PET-OMat-S (machine-learned potential) run on Ti₅VNiPd (Pmm2, No. 25), +4.5% equibiaxial strain in (100), other strain components zero (remark: without LO-TO splitting) finished: highest zone-center phonon frequency = 292 cm⁻¹
MACE-MPA-0 (machine-learned potential) run on SrTiSb (I4/mmm) finished: lowest optical phonon at the zone centre (negative if imaginary) = 72.63 cm⁻¹
r²SCAN run on SnO2 (Fddd) finished: elastic Debye temperature = 420.3 K [experiment: SnO2 (rutile, P42/mnm): Debye temperature 563 K]
r²SCAN run on Cu₂ZnSiSe₂Te₂ (Fmm2, No. 42) (remark: without LO-TO splitting) finished: highest zone-center phonon frequency = 371 cm⁻¹